| crystal | space group | functional | magnetic moment [μB per atom] |
|---|---|---|---|
| Mn$_{2}$Zn$_{4}$As$_{2}$Te$_{3}$ | I-4m2 | r²SCAN+rVV10 | 0.00 |
| Gd$_{2}$Th$_{3}$C | R-3m | r²SCAN | 0.00 |
| Ca2Ni3O8 | C2/m | r²SCAN+U | 0.00 |
| CsRb2AuF4 | P-3m1 | r²SCAN | 0.00 |